Within rev-vdW-DF2, TiBr adsorbed on Si-terminated TiSi2(111) (Strukturbericht C54) is found to have a net Bader charge on the adsorbate of 0.69 e, a work function change on adsorption (one adsorbate per 1.36 nm²) of 0.35 eV and a highest harmonic wavenumber of the adsorbate of 347 cm-1.
CHCHO on Mo(110) was studied in rev-vdW-DF2 (remark: this method missed its lab check), where its formation energy (against CH4(g), H2O(g) and H2(g)) equals 0.92 eV.
the reaction cyclo[CH2CH2CHCHCH]* → CpH* + H* on N/Ti-terminated TiN(100) was studied in r²SCAN+rVV10//rev-vdW-DF2 (remark: the same calculation in rev-vdW-DF2 missed its lab check), where its activation barrier from the adsorbed reactant equals 1.31 eV.
Within harmonic transition-state theory on r²SCAN+rVV10//rev-vdW-DF2, the decomposition of surface-bound CH2NH to surface-bound CH2 and NH on silicon-terminated tetragonal MoSi2(112) (remark: the same calculation in rev-vdW-DF2 missed its lab check on barriers; the surface itself rearranges) is found to have a log10 of the forward rate constant in s⁻¹ (200 °C) of -1.9, a log10 of the forward rate constant in s⁻¹ (300 °C) of 0.8, a log10 of the forward rate constant in s⁻¹ (400 °C) of 2.7, a log10 of the backward rate constant in s⁻¹ (300 °C, per site at unit coverages) of -5.6 and a log10 of the reaction probability per collision from the gas (300 °C) of -0.3.
The reaction O-H* + RuCp2 → O-Ru(C5H5)* + CpH (RuCp2 = bis(cyclopentadienyl)ruthenium) at a full inhibitor layer of bis(dimethylamino)dimethylsilane (bound by SiMe2(NMe2)2 + H* → SiC4H12N* + C2H7N; 2.1 per nm²), less one molecule per cell, on amorphous SiO2 with 4.1 OH per nm² (1.45 nm² cell, gas at 10 Pa) was studied in transition-state theory on r²SCAN+rVV10 (remark: not checked against measurements; one patch of a glass that a learned potential made; the reference layer relaxed to a lower form; the slab has a lower form; with estimated vibrations), where its Arrhenius activation energy of the reaction from the adsorbed state (250 °C) equals 2.27 eV, its log10 of the prefactor of the reaction from the adsorbed state in s⁻¹ (250 °C) equals 11.6, its log10 of the rate constant of the reaction from the adsorbed state in s⁻¹ (250 °C) equals -10.3, its log10 of the reverse rate constant in s⁻¹ (250 °C) equals 5.0, its Arrhenius activation energy of desorption of the gaseous product (250 °C) equals 1.15 eV and its log10 of the prefactor of desorption of the gaseous product in s⁻¹ (250 °C) equals 18.0.
One H2 molecule in porous OSG (SiCOH) with CH3/Si = 2/3 (Si27C18O45H54 cell) (energetically preferred site in one glass model, centered 2.8 Å from the nearest atom of the unperturbed network, closest approach H–H at 2.78 Å) was studied in PBE0-D3(BJ) on r²SCAN+rVV10 geometries (remark: not checked against measurements; the glass is a bond-switching model), where its solution energy (from the free gas, negative if bound) equals -0.12 eV.
ZnEt2 adsorbed on bare MgO(100) (coverage 0.71 per nm², intact) was studied in HSE06-D3//r²SCAN+rVV10 (remark: not checked against measurements), where its adsorption energy (negative if bound) equals -1.19 eV.
Within r²SCAN+rVV10, the reaction B-O + NH3 → B-NH2 + H-O of one molecule with one B-O bond in BPSG with an atomic ratio B:P:Si = 3:2:14 (modeled as Si28B6P4O75) (at one 1.36 Å bond picked as typical, with the attacked B bonded to 3 O, and the leaving O to 1 B and 1 Si at an angle of 127° to the bond, before the molecule comes) (remark: the glass is a bond-switching model) is found to have a Bader charge of the attacked B of 2.42 e and a Bader charge of the leaving O of -1.62 e.
Within PBEsol (partly with r²SCAN force constants) + T-matrix and Boltzmann transport, the As_O defect in wurtzite BeO in P6_3mc (-1 charge state, 1 × 10²⁰ defects per cm³, excluding scattering by free carriers, isotropic average) (remark: the same calculation in r2SCAN missed its lab check on dopants that give free carriers; the defect's scattering is probably a little low; the change in the bonds probably reaches beyond the atoms calculated) is found to have a lattice thermal conductivity at 300 K (with only the defect's force-constant change) of 189 W/(m K).
[ScF3(H2O)3](aq) (singlet with an octahedral ligand arrangement) was studied in B3LYP-D4/C-PCM with 12 explicit outer waters, where its mean bond length from Sc to F equals 1.966 Å, its mean bond length from Sc to water equals 2.228 Å, its number of hydrogen bonds donated to the outer waters equals 6 and its number of hydrogen bonds accepted from the outer waters equals 5.
the reaction CCHCHCHCHCO* → CHCHCHCHC* + CO* on Rh(111) was studied in harmonic transition-state theory on RPBE//rev-vdW-DF2, where its log10 of the forward rate constant in s⁻¹ (200 °C) equals 7.7, its log10 of the forward rate constant in s⁻¹ (300 °C) equals 8.8, its log10 of the forward rate constant in s⁻¹ (400 °C) equals 9.6 and its log10 of the backward rate constant in s⁻¹ (300 °C, per site at unit coverages) equals 0.0.
Within scalar-relativistic Hartree-Fock, an isolated neutral H–Fe atom pair (lowest state found, impact parameter b = 0, vs. Ecm) (remark: not checked against measurements) is found to have a distance of closest approach (at 1 eV) of 1.217 Å, a distance of closest approach (at 3 eV) of 1.095 Å, a distance of closest approach (at 10 eV) of 0.860 Å, a distance of closest approach (at 30 eV) of 0.632 Å, a distance of closest approach (at 100 eV) of 0.4294 Å and a distance of closest approach (at 300 eV) of 0.2831 Å.
Within r2SCAN, an O atom (bonded to 3 Ga; to 4 Ga without the defect; 3.31 Å from the defect) at interstitial H (charge +1; as a hydroxyl; nearest metals Ga at 2.4 Å, Ga at 2.5 Å, Ga at 2.6 Å, Ga at 2.7 Å and Ga at 3.2 Å) in Ga2O3 in the amorphous state (remark: such values missed their lab check; a learned potential made the glass) is found to have a quadrupole coupling C_Q of ¹⁷O of 3.86 MHz and a field-gradient asymmetry η of 0.83.
Si(nPr)Cl3 adsorbed on bare Ru(0001) (coverage 0.99 per nm², reacted: split into SiC3H7Cl2 (on Ru) and Cl (on Ru), 1 Si-Cl bond opened) was studied in vdW-DF2 (remark: the same calculation in r2SCAN+rVV10 missed its lab check; other products may be lower), where its reactive adsorption energy from the gas (negative if exothermic) equals -1.94 eV.
the aqueous cleavage of the Si-C bond of Si(OH)3-C≡CH (a cluster model of a low-k film, as made or after a plasma) by F⁻ (3 additional explicit water molecules, 1 M etchant, associative mechanism) was studied in ωB97M-V/C-PCM//B3LYP-D4 (remark: this method missed its lab check), where its Gibbs energy of the product complex relative to the separated reactants (25 °C) equals -34.6 kJ/mol.
L21 Ni2ZnGe was studied in HSE06 (remark: not checked against measurements), where its Fermi surface area summed over both spins equals 42.5 Å⁻², its mean Fermi velocity equals 9.88 ×10⁵ m/s and its density of states at the Fermi level equals 0.313 states/(eV atom).